First-principles data

1. YCu2ScTe4 (P2/m): r2SCAN with spin–orbit coupling (remark: The undoped crystal's own electrons and holes change the coefficient by 10 μV/K or more up to 10¹⁸ per cm³ at 300 K, up to 10¹⁹ at 600 K and up to 10²⁰ at 900 K, and the second set's often at heavier doping and lower temperature too. Those values hang on the gap, and on giving electrons and holes the same relaxation time. r2SCAN usually makes a gap too narrow. HSE06 gives these bands a gap of 0.49 eV) thermopower of the undoped material at 300 K assuming DOS-proportional scattering 51 μV K⁻¹, thermopower of the undoped material at 600 K assuming DOS-proportional scattering 28 μV K⁻¹, thermopower of the undoped material at 900 K assuming DOS-proportional scattering 41 μV K⁻¹
2. AlGeP (P3m1): DFT (r2SCAN) energy above the hull (EAH) 63 meV per atom, E_coh 4.05 eV per atom, mass density 3.38 g/cm^3